DFT results

1. GaMnZr in No. 74: r²SCAN electron occupation of the 4d subshell per zirconium atom 3.1, centre of gravity of the occupied Zr 4d states with respect to the Fermi energy -1.85 eV, electron occupation of the 3d subshell per manganese atom 5.6, centre of gravity of the occupied Mn 3d states with respect to the Fermi energy -2.77 eV, electron occupation of the 4s subshell per gallium atom 1.1, centre of gravity of the occupied Ga 4s states with respect to the Fermi energy -7.17 eV
2. IrNi4Y2Ge3 in No. 115: r²SCAN electron occupation of the 4s subshell per germanium atom 1.4, centre of gravity of the occupied Ge 4s states with respect to the Fermi energy -9.46 eV, electron occupation of the 4p subshell per germanium atom 3.1, centre of gravity of the occupied Ge 4p states with respect to the Fermi energy -3.70 eV
3. Rb2CaP4O12 in I-4: r²SCAN cell volume per atom 14.9 Å3/atom
4. AgScLa in No. 129: r²SCAN imaginary part of the interband dielectric function at 3 eV 9.1, imaginary part of the interband dielectric function at 5 eV 3.5
5. Pd8AgTe2 in C2/m: r²SCAN imaginary part of the interband dielectric function at 3 eV 11, imaginary part of the interband dielectric function at 5 eV 4.9
6. C11H12Cl3NO3 in No. 2: r²SCAN+rVV10 Vzz at the N nucleus -7.80 ×10²¹ V/m², asymmetry parameter of the electric field gradient at N 0.45, magnitude of CQ(N) 3.86 MHz, frequency of the uppermost N NQR line 3.33 MHz
7. Ga6PdCa2 in No. 164: r²SCAN imaginary part of the interband dielectric function at 3 eV 12, imaginary part of the interband dielectric function at 5 eV 5.6
8. Sn2GaRbF8 in No. 2: r²SCAN+rVV10 E_f -2.74 eV/atom